Relaxed structures from a DFT study of NO adsorbed on Ru(0001) precovered with 1.9 (Cp) per nm²

They can include metastable forms and reference structures, such as a clean host or a free molecule. Learned potentials proposed many of the starting structures, and made any amorphous part.

A slab (C15H15NORu100), relaxed in rev-vdW-DF2 with the first 50 atoms held:
132
Lattice="13.5531 0 0 -6.7765 11.7373 0 0 0 22.5" pbc="T T F"
Ru 0 1.565 6
Ru 2.711 1.565 6
Ru 5.421 1.565 6
Ru 8.132 1.565 6
Ru 10.842 1.565 6
Ru -1.355 3.912 6
Ru 1.355 3.912 6
Ru 4.066 3.912 6
Ru 6.777 3.912 6
Ru 9.487 3.912 6
Ru -2.711 6.26 6
Ru 0 6.26 6
Ru 2.711 6.26 6
Ru 5.421 6.26 6
Ru 8.132 6.26 6
Ru -4.066 8.607 6
Ru -1.355 8.607 6
Ru 1.355 8.607 6
Ru 4.066 8.607 6
Ru 6.776 8.607 6
Ru -5.421 10.955 6
Ru -2.711 10.955 6
Ru 0 10.955 6
Ru 2.711 10.955 6
Ru 5.421 10.955 6
Ru 1.355 0.782 8.138
Ru 4.066 0.782 8.138
Ru 6.777 0.782 8.138
Ru 9.487 0.782 8.138
Ru 12.198 0.782 8.138
Ru 0 3.13 8.138
Ru 2.711 3.13 8.138
Ru 5.421 3.13 8.138
Ru 8.132 3.13 8.138
Ru 10.843 3.13 8.138
Ru -1.355 5.477 8.138
Ru 1.355 5.477 8.138
Ru 4.066 5.477 8.138
Ru 6.777 5.477 8.138
Ru 9.487 5.477 8.138
Ru -2.711 7.825 8.138
Ru 0 7.825 8.138
Ru 2.711 7.825 8.138
Ru 5.421 7.825 8.138
Ru 8.132 7.825 8.138
Ru -4.066 10.172 8.138
Ru -1.355 10.172 8.138
Ru 1.355 10.172 8.138
Ru 4.066 10.172 8.138
Ru 6.777 10.172 8.138
Ru 8.125 1.566 10.242
Ru -2.714 6.264 10.25
Ru 0.009 1.561 10.251
Ru 2.705 1.567 10.268
Ru 5.432 1.569 10.277
Ru 10.838 1.575 10.284
Ru -1.345 3.914 10.26
Ru 1.356 3.907 10.282
Ru 4.06 3.913 10.28
Ru 6.778 3.907 10.29
Ru 9.476 3.911 10.288
Ru -0.004 6.248 10.271
Ru 2.711 6.256 10.27
Ru 5.423 6.268 10.271
Ru 8.135 6.261 10.272
Ru -4.061 8.605 10.27
Ru -1.354 8.603 10.271
Ru 1.356 8.602 10.263
Ru 4.059 8.604 10.268
Ru 6.783 8.607 10.265
Ru -5.421 10.95 10.28
Ru -2.706 10.957 10.284
Ru 0 10.97 10.275
Ru 2.702 10.964 10.29
Ru 5.418 10.958 10.281
Ru 1.388 0.793 12.325
Ru 4.076 0.786 12.337
Ru 12.201 0.775 12.32
Ru 2.737 3.119 12.339
Ru 5.369 3.161 12.337
Ru 1.398 5.447 12.319
Ru 4.078 5.448 12.332
Ru 6.799 5.426 12.324
Ru 9.46 5.484 12.329
Ru -2.708 7.825 12.323
Ru -4.019 10.179 12.322
Ru -1.379 10.205 12.326
Ru 4.056 10.227 12.316
Ru 6.729 0.775 12.412
Ru 9.534 0.756 12.393
Ru 0.015 3.116 12.435
Ru 10.86 3.14 12.363
Ru 8.108 3.171 12.422
Ru -1.353 5.473 12.369
Ru -0.016 7.829 12.36
Ru 2.719 7.834 12.372
Ru 5.437 7.806 12.364
Ru 8.154 7.814 12.425
Ru 1.358 10.141 12.403
Ru 6.796 10.187 12.364
N 8.135 1.552 13.642
C -0.881 2.646 14.541
C 11.226 2.914 14.509
C -0.183 3.9 14.54
C -2.488 4.344 14.468
C -1.183 4.99 14.483
C 1.201 7.44 14.455
C 7.382 7.499 14.547
C 5.928 7.744 14.493
C 0.034 8.292 14.493
C 2.404 8.259 14.488
C 8.054 8.763 14.543
C 5.751 9.182 14.455
C 0.519 9.68 14.531
C 1.948 9.664 14.54
C 7.046 9.834 14.497
H 10.142 4.849 14.767
H 1.202 6.393 14.764
H 4.83 9.688 14.753
O 8.21 1.476 14.885
H -0.46 1.722 14.939
H 10.479 2.243 14.937
H -0.916 8.004 14.945
H -4.489 8.921 14.922
H -0.077 10.515 14.903
H 2.542 10.483 14.948
H 0.811 4.025 14.971
H -1.037 5.918 15.039
H 7.804 6.581 14.955
H 5.223 7.068 14.98
H 3.288 7.922 15.032
H 7.202 10.797 14.986

A slab (C15H15NORu100), relaxed in rev-vdW-DF2 with the first 50 atoms held:
132
Lattice="13.5531 0 0 -6.7765 11.7373 0 0 0 22.5" pbc="T T F"
Ru 0 1.565 6
Ru 2.711 1.565 6
Ru 5.421 1.565 6
Ru 8.132 1.565 6
Ru 10.842 1.565 6
Ru -1.355 3.912 6
Ru 1.355 3.912 6
Ru 4.066 3.912 6
Ru 6.777 3.912 6
Ru 9.487 3.912 6
Ru -2.711 6.26 6
Ru 0 6.26 6
Ru 2.711 6.26 6
Ru 5.421 6.26 6
Ru 8.132 6.26 6
Ru -4.066 8.607 6
Ru -1.355 8.607 6
Ru 1.355 8.607 6
Ru 4.066 8.607 6
Ru 6.776 8.607 6
Ru -5.421 10.955 6
Ru -2.711 10.955 6
Ru 0 10.955 6
Ru 2.711 10.955 6
Ru 5.421 10.955 6
Ru 1.355 0.782 8.138
Ru 4.066 0.782 8.138
Ru 6.777 0.782 8.138
Ru 9.487 0.782 8.138
Ru 12.198 0.782 8.138
Ru 0 3.13 8.138
Ru 2.711 3.13 8.138
Ru 5.421 3.13 8.138
Ru 8.132 3.13 8.138
Ru 10.843 3.13 8.138
Ru -1.355 5.477 8.138
Ru 1.355 5.477 8.138
Ru 4.066 5.477 8.138
Ru 6.777 5.477 8.138
Ru 9.487 5.477 8.138
Ru -2.711 7.825 8.138
Ru 0 7.825 8.138
Ru 2.711 7.825 8.138
Ru 5.421 7.825 8.138
Ru 8.132 7.825 8.138
Ru -4.066 10.172 8.138
Ru -1.355 10.172 8.138
Ru 1.355 10.172 8.138
Ru 4.066 10.172 8.138
Ru 6.777 10.172 8.138
Ru -0.008 1.56 10.273
Ru 2.712 1.558 10.275
Ru 5.419 1.561 10.254
Ru 8.125 1.57 10.288
Ru 10.837 1.57 10.257
Ru -1.353 3.911 10.276
Ru 1.36 3.917 10.289
Ru 4.071 3.914 10.272
Ru 6.774 3.916 10.258
Ru 9.488 3.919 10.278
Ru 5.421 6.25 10.291
Ru -2.711 6.265 10.279
Ru 0.005 6.266 10.286
Ru 2.717 6.258 10.276
Ru 8.137 6.264 10.261
Ru -4.073 8.607 10.26
Ru -1.364 8.606 10.257
Ru 1.362 8.606 10.265
Ru 4.068 8.607 10.284
Ru 6.788 8.607 10.256
Ru -5.428 10.951 10.276
Ru -2.71 10.951 10.282
Ru 0.002 10.955 10.282
Ru 2.71 10.959 10.278
Ru 5.424 10.957 10.26
Ru 1.395 0.796 12.321
Ru 4.035 0.79 12.325
Ru 6.772 0.768 12.325
Ru 9.457 0.786 12.331
Ru 2.696 3.068 12.329
Ru 8.147 3.128 12.347
Ru 0.014 3.155 12.334
Ru 10.866 3.153 12.329
Ru -1.357 5.422 12.327
Ru 9.502 5.503 12.325
Ru 5.484 7.831 12.31
Ru 8.133 7.825 12.321
Ru -4.091 10.174 12.316
Ru 1.379 10.187 12.332
Ru 12.204 0.799 12.371
Ru 5.409 3.12 12.415
Ru 1.319 5.441 12.416
Ru 4.074 5.466 12.392
Ru 6.778 5.486 12.424
Ru -2.72 7.821 12.44
Ru -0.026 7.834 12.36
Ru 2.713 7.852 12.398
Ru 4.054 10.146 12.36
Ru -1.368 10.187 12.356
Ru 6.784 10.16 12.441
N 2.712 6.271 13.654
C 4.359 11.575 14.449
C 12.466 0.412 14.496
C 6.443 2.725 14.496
C 7.798 3.291 14.473
C 5.481 3.791 14.548
C 7.63 4.748 14.507
C -0.445 7.762 14.503
C -0.249 9.192 14.455
C 5.883 9.796 14.545
C -1.535 9.866 14.497
C 4.449 10.126 14.495
C 6.636 11.017 14.546
C 6.23 5.067 14.553
C -1.902 7.536 14.556
C -2.557 8.811 14.552
H 10.235 0.386 14.744
H 0.691 9.679 14.736
H 6.238 1.709 14.843
H 8.416 5.423 14.852
O 2.739 6.302 14.9
H -3.562 8.983 14.938
H 12.676 1.365 14.985
H 8.624 2.808 15
H 4.49 3.697 14.992
H 5.823 5.97 15.007
H -2.338 6.627 14.971
H 0.279 7.085 14.962
H 6.254 8.854 14.951
H 3.698 9.504 14.988
H -1.675 10.834 14.982
H -5.915 11.115 14.965

A slab (C15H15NORu100), relaxed in rev-vdW-DF2 with the first 50 atoms held:
132
Lattice="13.5531 0 0 -6.7765 11.7373 0 0 0 22.5" pbc="T T F"
Ru 0 1.565 6
Ru 2.711 1.565 6
Ru 5.421 1.565 6
Ru 8.132 1.565 6
Ru 10.842 1.565 6
Ru -1.355 3.912 6
Ru 1.355 3.912 6
Ru 4.066 3.912 6
Ru 6.777 3.912 6
Ru 9.487 3.912 6
Ru -2.711 6.26 6
Ru 0 6.26 6
Ru 2.711 6.26 6
Ru 5.421 6.26 6
Ru 8.132 6.26 6
Ru -4.066 8.607 6
Ru -1.355 8.607 6
Ru 1.355 8.607 6
Ru 4.066 8.607 6
Ru 6.776 8.607 6
Ru -5.421 10.955 6
Ru -2.711 10.955 6
Ru 0 10.955 6
Ru 2.711 10.955 6
Ru 5.421 10.955 6
Ru 1.355 0.782 8.138
Ru 4.066 0.782 8.138
Ru 6.777 0.782 8.138
Ru 9.487 0.782 8.138
Ru 12.198 0.782 8.138
Ru 0 3.13 8.138
Ru 2.711 3.13 8.138
Ru 5.421 3.13 8.138
Ru 8.132 3.13 8.138
Ru 10.843 3.13 8.138
Ru -1.355 5.477 8.138
Ru 1.355 5.477 8.138
Ru 4.066 5.477 8.138
Ru 6.777 5.477 8.138
Ru 9.487 5.477 8.138
Ru -2.711 7.825 8.138
Ru 0 7.825 8.138
Ru 2.711 7.825 8.138
Ru 5.421 7.825 8.138
Ru 8.132 7.825 8.138
Ru -4.066 10.172 8.138
Ru -1.355 10.172 8.138
Ru 1.355 10.172 8.138
Ru 4.066 10.172 8.138
Ru 6.777 10.172 8.138
Ru -2.721 10.957 10.246
Ru 5.432 10.956 10.248
Ru -0.006 1.561 10.266
Ru 2.709 1.566 10.283
Ru 5.418 1.564 10.284
Ru 8.13 1.565 10.28
Ru 10.851 1.568 10.261
Ru -1.361 3.913 10.265
Ru 1.356 3.909 10.277
Ru 4.064 3.913 10.267
Ru 6.769 3.921 10.295
Ru 9.481 3.921 10.262
Ru -2.712 6.256 10.27
Ru 0.004 6.264 10.29
Ru 2.709 6.263 10.262
Ru 5.422 6.263 10.258
Ru 8.138 6.269 10.269
Ru -4.063 8.613 10.283
Ru -1.349 8.603 10.278
Ru 1.359 8.605 10.281
Ru 4.069 8.598 10.294
Ru 6.782 8.607 10.269
Ru 0.003 10.948 10.251
Ru -5.43 10.96 10.269
Ru 2.711 10.954 10.28
Ru 1.343 0.783 12.321
Ru 9.5 0.77 12.343
Ru 0.03 3.148 12.316
Ru 2.675 3.142 12.322
Ru 5.409 3.122 12.316
Ru 8.14 3.167 12.318
Ru 1.338 5.418 12.331
Ru -1.349 5.505 12.33
Ru 9.513 5.507 12.332
Ru -2.709 7.791 12.334
Ru 8.178 7.856 12.337
Ru -4.099 10.165 12.328
Ru -1.4 10.188 12.331
Ru 4.128 10.186 12.31
Ru 6.801 10.188 12.326
Ru 4.038 0.8 12.416
Ru 6.782 0.787 12.403
Ru 12.21 0.773 12.433
Ru 10.843 3.152 12.397
Ru 4.055 5.476 12.435
Ru 6.786 5.47 12.369
Ru -0.041 7.79 12.42
Ru 2.716 7.806 12.388
Ru 5.415 7.842 12.377
Ru 1.364 10.192 12.398
N 1.366 8.603 13.658
C 11.285 0.46 14.515
C 9.889 0.931 14.461
C 6.159 1.103 14.511
C 4.678 1.159 14.521
C 12.163 1.597 14.543
C 9.956 2.396 14.461
C 11.332 2.818 14.523
C 4.877 5.153 14.534
C 6.325 5.452 14.491
C 4.152 6.391 14.547
C 6.445 6.9 14.461
C 5.126 7.498 14.506
C -1.45 10.616 14.454
C -0.243 11.448 14.469
C -2.587 11.543 14.492
H 9.124 3.023 14.797
H 7.354 7.429 14.763
H 0.701 11.053 14.845
O 1.404 8.63 14.903
H 4.779 11.219 14.915
H -3.574 11.25 14.854
H 9.117 0.412 15.032
H -0.387 1.58 14.968
H 6.774 1.868 14.991
H 4.119 1.978 14.973
H -1.897 3.756 14.975
H 4.482 4.231 14.962
H 7.058 4.833 15.013
H 3.153 6.509 14.969
H 4.932 8.453 14.998
H -1.472 9.659 14.982

A slab (C15H15NORu100), relaxed in rev-vdW-DF2 with the first 50 atoms held:
132
Lattice="13.5531 0 0 -6.7765 11.7373 0 0 0 22.5" pbc="T T F"
Ru 0 1.565 6
Ru 2.711 1.565 6
Ru 5.421 1.565 6
Ru 8.132 1.565 6
Ru 10.842 1.565 6
Ru -1.355 3.912 6
Ru 1.355 3.912 6
Ru 4.066 3.912 6
Ru 6.777 3.912 6
Ru 9.487 3.912 6
Ru -2.711 6.26 6
Ru 0 6.26 6
Ru 2.711 6.26 6
Ru 5.421 6.26 6
Ru 8.132 6.26 6
Ru -4.066 8.607 6
Ru -1.355 8.607 6
Ru 1.355 8.607 6
Ru 4.066 8.607 6
Ru 6.776 8.607 6
Ru -5.421 10.955 6
Ru -2.711 10.955 6
Ru 0 10.955 6
Ru 2.711 10.955 6
Ru 5.421 10.955 6
Ru 1.355 0.782 8.138
Ru 4.066 0.782 8.138
Ru 6.777 0.782 8.138
Ru 9.487 0.782 8.138
Ru 12.198 0.782 8.138
Ru 0 3.13 8.138
Ru 2.711 3.13 8.138
Ru 5.421 3.13 8.138
Ru 8.132 3.13 8.138
Ru 10.843 3.13 8.138
Ru -1.355 5.477 8.138
Ru 1.355 5.477 8.138
Ru 4.066 5.477 8.138
Ru 6.777 5.477 8.138
Ru 9.487 5.477 8.138
Ru -2.711 7.825 8.138
Ru 0 7.825 8.138
Ru 2.711 7.825 8.138
Ru 5.421 7.825 8.138
Ru 8.132 7.825 8.138
Ru -4.066 10.172 8.138
Ru -1.355 10.172 8.138
Ru 1.355 10.172 8.138
Ru 4.066 10.172 8.138
Ru 6.777 10.172 8.138
Ru 0.006 10.95 10.239
Ru -0.007 1.557 10.268
Ru 2.711 1.564 10.284
Ru 5.418 1.559 10.289
Ru 8.135 1.564 10.287
Ru 10.849 1.569 10.261
Ru -1.355 3.924 10.273
Ru 1.355 3.925 10.294
Ru 4.062 3.91 10.262
Ru 6.771 3.922 10.293
Ru 9.483 3.921 10.255
Ru -2.706 6.255 10.283
Ru -0.001 6.259 10.271
Ru 2.699 6.256 10.271
Ru 5.423 6.262 10.26
Ru 8.134 6.265 10.266
Ru -4.067 8.615 10.278
Ru -1.351 8.599 10.271
Ru 1.35 8.597 10.294
Ru 4.078 8.604 10.283
Ru 6.781 8.61 10.266
Ru -5.429 10.959 10.268
Ru -2.711 10.956 10.254
Ru 2.716 10.961 10.275
Ru 5.429 10.95 10.251
Ru 1.349 0.786 12.323
Ru 9.498 0.791 12.346
Ru 0.029 3.095 12.312
Ru 2.674 3.142 12.327
Ru 5.409 3.123 12.314
Ru 8.14 3.168 12.313
Ru 9.517 5.501 12.332
Ru -2.763 7.832 12.324
Ru 8.178 7.843 12.334
Ru 2.718 7.865 12.318
Ru 1.375 10.136 12.328
Ru -4.1 10.163 12.326
Ru -1.348 10.157 12.347
Ru 4.068 10.157 12.319
Ru 6.811 10.187 12.325
Ru 4.045 0.792 12.427
Ru 6.776 0.788 12.383
Ru 12.214 0.772 12.414
Ru 10.843 3.154 12.418
Ru 1.4 5.436 12.421
Ru -1.409 5.468 12.415
Ru 4.052 5.467 12.433
Ru 6.782 5.471 12.376
Ru 5.415 7.84 12.366
Ru 0.003 7.864 12.412
N 0.003 6.252 13.638
C -0.244 11.332 14.444
C 11.175 0.428 14.488
C 6.23 1.008 14.498
C 9.843 1.046 14.462
C 4.753 1.129 14.527
C 12.179 1.457 14.533
C 10.071 2.501 14.499
C 11.484 2.762 14.539
C 4.844 5.148 14.543
C 6.298 5.412 14.5
C 4.151 6.404 14.535
C 6.457 6.853 14.454
C 5.151 7.487 14.488
C -1.484 10.56 14.467
C -2.578 11.54 14.507
H 7.375 7.362 14.762
H 0.708 10.896 14.762
H 4.564 11.147 14.846
H 9.325 3.206 14.874
O 0.014 6.22 14.882
H 3.146 6.542 14.939
H -3.572 11.295 14.885
H 9.023 0.601 15.031
H -0.388 1.319 14.979
H 6.882 1.734 14.987
H 4.238 1.976 14.981
H -1.627 3.66 14.973
H 4.422 4.239 14.973
H 7.019 4.771 15.012
H 4.987 8.442 14.991
H -1.548 9.603 14.99
